Computed values

According to HISS, the tetragonal In2GaTe2Se(100) surface (space group I4mm) (8.4 Å slab) has a work function φ of 4.68 eV. At the DFT (PBEsol) level, the monoclinic Hf4S(001) surface (space group P2/c) (5.7 Å slab) shows a work function φ of 3.38 eV. According to r2SCAN meta-GGA, the hexagonal SrHg3(0001) surface (space group P6_3/mmc) (10.2 Å slab) has a work function φ of 3.57 eV. According to r2SCAN+D3(BJ), a free-standing 2D crystal of monoclinic HfTaSSe3 (space group Pm) (layer count 1) has a work function φ of 5.00 eV. According to HSE06 hybrid DFT, the monoclinic Ta2Mo2C3(010) surface (space group C2/m) (7.7 Å slab) has a work function φ of 3.88 eV. At the optPBE-vdW level, the orthorhombic PuSb2(110) surface (space group Cmce) (6.5 Å slab) shows a work function φ of 4.11 eV. At the r2SCAN meta-GGA level, the monoclinic ZrTaW2C4(010) surface (space group P2_1/m) (7.8 Å slab) shows a work function φ of 3.96 eV. At the DFT-LDA level, the orthorhombic BiCoO3(100) surface (space group Pnma) (10.9 Å slab) shows a work function φ of 5.06 eV. According to r2SCAN meta-GGA, the tetragonal LaCu2P2(100) surface (space group P4/nmm) (8.4 Å slab) has a work function φ of 3.94 eV. According to DFT (PBEsol), the tetragonal Nb5Se4(001) surface (space group I4/m) (6.8 Å slab) has a work function φ of 4.00 eV. According to HSE06 hybrid DFT, the monoclinic Ag5SnSe6(010) surface (space group C2/m) (5.8 Å slab) has a work function φ of 5.09 eV. At the r2SCAN meta-GGA level, Sn substituting for Sb in a sheet of Bi2Sb2Ga2Te9 (1 in 4) shows a work function φ of 4.98 eV. According to HSEsol, the (010) surface of Ni5Al (space group Pmmn) (11.1 Å film) (remark: doubtful) has a work function φ of 4.28 eV. At the DFT (PBEsol) level, the tetragonal Au4Cu4In(100) surface (space group I4/m) (16.1 Å slab) shows a work function φ of 4.52 eV. At the MS0 level, the tetragonal LaRh2B2N(100) surface (space group I4/mmm) (5.8 Å slab) shows a work function φ of 3.83 eV. At the DFT (PBEsol) level, the orthorhombic Zr2Al3(100) surface (space group Fdd2) (11.9 Å slab) shows a work function φ of 3.88 eV. At the MS-PBEl level, the hexagonal Ca6NiSb2(10-10) surface (space group P-62m) (14.2 Å slab) shows a work function φ of 2.67 eV. At the HISS level, the (110) surface of Co2ZnGe (space group P4/mmm) (6.0 Å film) shows a work function φ of 4.68 eV. At the BEEF-vdW level, the (11-20) surface of Ba5Sr2 (space group R-3m) (6.8 Å film) shows a work function φ of 2.54 eV. At the r2SCAN meta-GGA level, a free-standing 2D crystal of monoclinic HfTaS3Se (space group Pm) (layer count 1) (remark: doubtful) shows a work function φ of 5.19 eV. According to BEEF-vdW, the orthorhombic Hf3TaNi2(110) surface (space group Fmm2) (4.4 Å slab) has a work function φ of 4.01 eV. At the mTASK level, the orthorhombic Pd2Al(001) surface (space group Pnma) (15.6 Å slab) shows a work function φ of 3.97 eV. At the r2SCAN meta-GGA level, the rhombohedral Ca4Au2Ge(0001) surface (space group R-3m) (16.5 Å slab) shows a work function φ of 2.58 eV. At the HSE12s level, the trigonal PtCoGe(11-20) surface (space group P3m1) (8.1 Å slab) (remark: doubtful) shows a work function φ of 4.94 eV. According to DFT (PBEsol), a free-standing 2D crystal of ordered Zr0.25Ti0.75Se2 has a work function φ of 5.35 eV. At the BEEF-vdW level, the (001) surface of Ba4TeI4 (space group C2/m) (10.3 Å film) shows a work function φ of 2.76 eV. According to DFT (PBEsol), the orthorhombic YPtAl(010) surface (space group Pnma) (8.7 Å slab) has a work function φ of 3.98 eV. At the HSE06 hybrid DFT level, the tetragonal Nb5Cu(110) surface (space group P4/mmm) (9.3 Å slab) shows a work function φ of 4.53 eV. At the HSE06 hybrid DFT level, the (110) surface of ZrTiPd2 (space group P4/mmm) (10.8 Å film) shows a work function φ of 3.81 eV. According to rVV10, the orthorhombic Sc3NiZn2(010) surface (space group Cmmm) (20.6 Å slab) has a work function φ of 4.10 eV. At the r2SCAN meta-GGA level, the (10-10) surface of Nb2CuZn3 (space group P63/mmc) (8.7 Å film) shows a work function φ of 3.83 eV. According to DFT-LDA, a (001) surface slab of Pd2Te (~12 Å thick, outermost Pd replaced by Pt) has a work function φ of 5.25 eV.